First-principles data

We ran RPBE//r²SCAN+rVV10 on the reaction Ti(CH3)3* + F* → Ti vacancy + TiF(CH3)3(g) at a top Ti atom (originally bonded to 4 O and 2 F) on anatase TiO₂(101) fluorinated to 10.3 F per nm² (1.16 nm² surface cell) (remark: not checked against measurements; a state may be metastable) and found that its E_des of the etch product is -0.81 eV. We ran HSE06 on r²SCAN+rVV10 geometries on Al in place of Zr paired with a vacancy of O at the 180° domain wall on (100) in polar orthorhombic (Pca21) ZrO2 (with the tetragonal pattern reversed and the polar layers in register, charge +1, defect at (0, 0, 0) and (0.25, -0.25, 0.25) of the non-polar parent's cell, 3-fold O site, one defect per 51 Å² of wall, wall moving with oxygen crossing the cation plane) (remark: not checked against measurements; the defect changes its form as the wall passes; a layer can be half reversed, so the wall's places are only nominal; uncorrected for its images' field, which can attract the wall) and found that its overall energy barrier for the domain wall to pass the defect, easier direction is 1.200 eV and its overall barrier to wall passage through the defect, higher-barrier direction is 1.425 eV.